First-principles data

We ran r²SCAN+rVV10 on the reaction Hf(NO3)4 → Hf(NO3)3* + NO3* at a full inhibitor layer of butanethiol (bound by BuSH + OH* → C4H9S* + H2O; 3.3 per nm²), less one molecule per cell, on amorphous HfO₂ with 6.7 OH/nm² (1.19 nm² periodic slab model) (remark: not checked against measurements; in the adsorbed product the ligand only bridges to the surface; one patch of a glass that a learned potential made) and found that its reaction energy with the products still adsorbed, referenced to the separated reactants is -1.36 eV.